LaRuAsO in P4/nmm / r²SCAN / shortest La–O bond length: 2.38 Å / shortest Ru–As bond length: 2.42 Å
NbFeB in Pmma / r²SCAN / smallest boron–boron separation d_min: 1.87 Å / shortest Fe–B bond length: 2.16 Å / shortest Nb–B bond length: 2.40 Å
BaCu2GeS4 in I222 / r²SCAN / shortest Cu–S bond length: 2.18 Å / shortest Ge–S bond length: 2.24 Å / shortest Ba–S bond length: 3.28 Å
RbLiPu2Se4 in Cmcm / r2SCAN+rVV10 / shortest Li–Se bond length: 2.49 Å / shortest Pu–Se bond length: 2.91 Å / shortest Rb–Se bond length: 3.38 Å
Ba4RhPd in P21/c / r²SCAN / shortest Ba–Rh bond length: 3.03 Å / shortest Ba–Pd bond length: 3.16 Å
K2HgF4 in Fdd2 / r²SCAN / shortest Hg–F bond length: 2.21 Å / shortest K–F bond length: 2.55 Å
Y3Co4Ni2 in P-6m2 / r²SCAN / smallest cobalt–cobalt separation d_min: 2.26 Å / shortest Co–Ni bond length: 2.26 Å / smallest nickel–nickel separation d_min: 2.26 Å / shortest Y–Ni bond length: 2.97 Å / shortest Y–Co bond length: 3.00 Å
ThSn2 in Cmcm / r²SCAN / smallest tin–tin separation d_min: 2.98 Å / shortest Th–Sn bond length: 3.24 Å
Rb4Pa3Si4O17 in C2/m / r²SCAN / shortest Si–O bond length: 1.62 Å / shortest Pa–O bond length: 2.12 Å / shortest Rb–O bond length: 3.02 Å
La5Mg4Zn4 in I4/m / r²SCAN / shortest Mg–Zn bond length: 2.77 Å / shortest La–Zn bond length: 3.12 Å
La2MgAu3Ge4 in P-4m2 / r²SCAN / shortest Au–Ge bond length: 2.53 Å / shortest Mg–Ge bond length: 2.69 Å / shortest La–Ge bond length: 3.36 Å
Ba2InSn2 in C2/m / r²SCAN / shortest In–Sn bond length: 2.99 Å / smallest tin–tin separation d_min: 3.03 Å / shortest Ba–Sn bond length: 3.45 Å / shortest Ba–In bond length: 3.59 Å
C6H5Cl2NO in P21/c / r2SCAN+rVV10 / shortest H–N bond length: 1.04 Å / shortest C–H bond length: 1.08 Å / shortest C–O bond length: 1.19 Å / smallest carbon–carbon separation d_min: 1.38 Å / shortest C–Cl bond length: 1.78 Å / shortest H–Cl bond length: 2.30 Å
TaPt2Se3 in P21/m / r2SCAN+rVV10 / shortest Pt–Se bond length: 2.46 Å / shortest Ta–Se bond length: 2.52 Å
ordered Hf0.75Ti0.25In in Pmna / r²SCAN / shortest Hf–In bond length: 3.10 Å / shortest Hf–Ti bond length: 3.10 Å / smallest indium–indium separation d_min: 3.10 Å
Al5O6(BO3) in Cmc21 / r²SCAN / shortest B–O bond length: 1.36 Å / shortest Al–O bond length: 1.73 Å